| crystal | system | method | remark | E_t − E_V (+4/+3, m-HfO2) [eV] |
|---|---|---|---|---|
| an O vacancy with 2 N in place of 2 O beside it near the interface of monoclinic HfO2(001) on amorphous SiO2 | 0.2 Å into the monoclinic HfO2 from interface 1 | DFT-r2SCAN | one site in one model; a metastable level in HSE06; involves a charge at which two N have bonded as N2 or its anion; a nearby site is lower; a lower state of another sort isn't counted; the defect moves or rebonds away from this site; includes a wider rearrangement of the stack; the same calculation in HSE06 missed its lab check | 1.16 |